amorphous SiO2 with 4.1 OH per nm², reaction O-H* + Zr(NMe2)4 → O-Zr(NMe2)3* + HNMe2 (Zr(NMe2)4 = tetrakis(dimethylamido)zirconium) at a full inhibitor layer of (dimethylamino)trimethylsilane (bound by SiMe3(NMe2) + H* → SiC3H9* + C2H7N; 2.8 per nm²), less one molecule per cell,, 1.45 nm² cell, gas at 10 Pa by transition-state theory on ωB97M-V//r²SCAN+rVV10 (remark: not checked against measurements; from a constrained structure, not a true saddle; one patch of a glass that a learned potential made; the slab has a lower form; with estimated vibrations) => base-10 logarithm of the per-site net rate in s⁻¹ at 150 °C, assuming no competing reactions 1.7, base-10 logarithm of the per-site net rate in s⁻¹ at 250 °C, assuming no competing reactions 0.3, base-10 logarithm of the per-site net rate in s⁻¹ at 350 °C, assuming no competing reactions -0.5
W(110) with a (2×1) overlayer of 0.5 ML O in threefold hollow sites, reaction Hf(NMe2)4 → Hf(NMe2)3* + NMe2* (Hf(NMe2)4 = tetrakis(dimethylamido)hafnium), 1.13 nm² cell, gas at 10 Pa by transition-state theory on optB88-vdW//r²SCAN+rVV10 (remark: r2SCAN+rVV10 missed its lab check on sticking probabilities; no saddle was found; the adsorbed molecule has a nearly broken bond; the product can fall back, so it assumes a further step that takes 1 s) => base-10 logarithm of the per-site net rate in s⁻¹ at 150 °C, assuming no competing reactions 4.1, base-10 logarithm of the per-site net rate in s⁻¹ at 250 °C, assuming no competing reactions 4.1, base-10 logarithm of the per-site net rate in s⁻¹ at 350 °C, assuming no competing reactions 1.7, base-10 logarithm of the per-site net rate in s⁻¹ at 450 °C, assuming no competing reactions -1.3
a-Si3N4 with an areal density of 4.3 per nm² for NH2 and 4.3 per nm² for NH, reaction [C5H7O2]* + Hf(MeCp)2Me2 → Me* + [C5H7O2]Hf(MeCp)2Me (Hf(MeCp)2Me2 = dimethylbis(methylcyclopentadienyl)hafnium) at a full inhibitor layer of acetylacetone (enol) (bound by Hacac + NH2* → C5H7O2* + NH3; 3.4 per nm²), 1.16 nm² cell, gas at 10 Pa by transition-state theory on rev-vdW-DF2//r²SCAN+rVV10 (remark: not checked against measurements; from a constrained structure, not a true saddle; its edge-sharing tetrahedra may be unusually reactive; one patch of a glass that a learned potential made; the final products' energy is unknown; the slab has a lower form; with estimated vibrations) => base-10 logarithm of the per-site net rate in s⁻¹ at 150 °C, assuming no competing reactions -47.8, base-10 logarithm of the per-site net rate in s⁻¹ at 250 °C, assuming no competing reactions -39.3, base-10 logarithm of the per-site net rate in s⁻¹ at 350 °C, assuming no competing reactions -33.5
bare (0001) face of ruthenium, reaction [C2H5O]* + Ru(PhEt)(Et-chd) → [C2H5O]Ru(PhEt)* + Et-chd (Ru(PhEt)(Et-chd) = (1-ethyl-1,4-cyclohexadiene)(ethylbenzene)ruthenium) at a full inhibitor layer of ethanol (bound by EtOH → C2H5O* + ½ H2; 5.7 per nm²), less one molecule per cell,, 1.57 nm² cell, gas at 10 Pa by transition-state theory on optB88-vdW//r²SCAN+rVV10 (remark: not checked against measurements; a spectator ligand has slipped on or left its metal; from a constrained structure, not a true saddle; the true top may be higher; with estimated vibrations) => base-10 logarithm of the per-site net rate in s⁻¹ at 150 °C, assuming no competing reactions -27.7, base-10 logarithm of the per-site net rate in s⁻¹ at 250 °C, assuming no competing reactions -22.7, base-10 logarithm of the per-site net rate in s⁻¹ at 350 °C, assuming no competing reactions -19.3
a-Al2O3 (7.2 OH/nm²), reaction O-H* + MoOCl4 → O-MoOCl3* + HCl at a full inhibitor layer of acetylacetone (enol) (bound by Hacac + OH* → C5H7O2* + H2O; 3.6 per nm²), less one molecule per cell,, 1.11 nm² cell, gas at 10 Pa by transition-state theory on optB88-vdW//r²SCAN+rVV10 (remark: not checked against measurements; from a constrained structure, not a true saddle; one patch of a glass that a learned potential made; the slab has a lower form; with estimated vibrations) => base-10 logarithm of the per-site net rate in s⁻¹ at 250 °C, assuming no competing reactions 4.1, base-10 logarithm of the per-site net rate in s⁻¹ at 400 °C, assuming no competing reactions 3.8, base-10 logarithm of the per-site net rate in s⁻¹ at 550 °C, assuming no competing reactions 3.3
amorphous HfO2 with 6.7 OH per nm², reaction O-H* + SiMe2(NMe2)2 → O-SiMe2(NMe2)* + HNMe2 (SiMe2(NMe2)2 = bis(dimethylamino)dimethylsilane), 1.19 nm² cell, gas at 10 Pa by transition-state theory on HSE06-D3(BJ)//r²SCAN+rVV10 (remark: r2SCAN+rVV10 missed its lab check on sticking probabilities; one patch of a glass that a learned potential made; other bonds change too) => base-10 logarithm of the per-site net rate in s⁻¹ at 150 °C, assuming no competing reactions 0.6, base-10 logarithm of the per-site net rate in s⁻¹ at 250 °C, assuming no competing reactions -0.4, base-10 logarithm of the per-site net rate in s⁻¹ at 350 °C, assuming no competing reactions -1.1, base-10 logarithm of the per-site net rate in s⁻¹ at 450 °C, assuming no competing reactions -1.6